At the GGA-PBEsol level, randomly placed Ti atoms on Si sites in TiSi2 (Fddd) (2.9 per 100 lattice sites, or 4% of the Si sites) shows a density of states at the Fermi level of 0.46 states/(eV atom).